r2SCAN gives IrPtP<sub>4</sub> (P2<sub>1</sub>/c, No. 14) a net magnetization of 0.00 μB per atom.
r2SCANh gives NaLaHg2Ti4O12 (Imm2) a net magnetization of 0.00 μB per atom.
r2SCAN gives AlNbO<sub>3</sub> (C2/m, No. 12) a net magnetization of 0.00 μB per atom.
r2SCAN gives BaPt<sub>3</sub>O<sub>4</sub> (Pm-3n, No. 223) a net magnetization of 0.00 μB per atom.